r²SCAN predicts that a (0001)-oriented film of Ti$_{6}$Bi$_{2}$N (thickness ≈ 14 Å, indices referred to the ordered cell, Sc substituted for the outermost Bi) (remark: doubtful: the cell isn't fully relaxed) has a calculated VBM–CBM gap of 0.00 eV. PBEsol gives ordered GaAs$_{0.75}$Sb$_{0.25}$ (space group Pm) a volume of 24.1 A^3/atom. HISS predicts that the (11-20) surface of MoRu7 (space group P-6m2) (6.8 Å film) (remark: doubtful: it includes the strain energy of another functional's geometry) has a surface energy γ of 3.64 J/m2. PBEsol+DMFT predicts that the MnPd$_{4}$Al$_{5}$ (101) surface (space group P4/mmm) (11.8 Å thick layer) has a calculated VBM–CBM gap of 0.00 eV. MACE-MPA-0 (machine-learned potential) predicts that the ordered Ga$_{0.8}$Al$_{0.2}$As (100) surface (space group I-4) (9.0 Å thick layer) has a surface energy γ of 0.85 J/m2. HSE06 predicts that the YB$_{2}$C (010) surface (space group Pbam) (3.4 Å thick layer) has a N(E) within ~0.2 eV of E$_{F}$ of 0.287 states/eV per atom. r²SCAN gives Fe$_{4}$Al$_{3}$Si (space group P4/mmm) a N(E) within ~0.4 eV of E$_{F}$ of 0.756 states/eV per atom, a spin polarization around the Fermi energy of -50.27 % and a maximum local spin moment of 0.956 μB. LDA predicts that Be substituting for As (6-fold site) in α-As2Te3 (space group C2/m) (5% Be) has a calculated largest energy gap near the Fermi level of 0.420 eV and a calculated HOMO-LUMO gap of 0.000 eV. When undoped As2Te3 (monoclinic, C2/m) is measured, the band gap is 1.0 eV (0 K). BEEF-vdW gives Pb substituting for Sn (site 2 of 2) in CuSn2Sb3 (space group Cc) (1 in 12) a N(E) within ~0.4 eV of E$_{F}$ of 0.181 states/eV per atom. r²SCAN+rVV10 gives a substitutional nickel impurity at the copper site in CuSnSb (space group F-43m) (1 out of 8) (remark: doubtful) a substitution energy of -0.52 eV. SevenNet-l3i5 (machine-learned potential) predicts that LaSc$_{2}$NO$_{2}$ (space group P-3m1) has an arithmetic mean of the Voigt and Reuss shear moduli of 72.68 GPa, a Hill-averaged Young's modulus of 187.2 GPa, an elastic tensor component C$_{11}$ of 263.7 GPa, an elastic tensor component C$_{12}$ of 105.4 GPa, an elastic tensor component C$_{13}$ of 102.6 GPa and an elastic tensor component C$_{33}$ of 192.0 GPa. LDA gives a substitutional germanium impurity at the arsenic site in Sc$_{2}$AsO (space group R-3m) (1 out of 7) a N(E) within ~0.4 eV of E$_{F}$ of 0.402 states/eV per atom.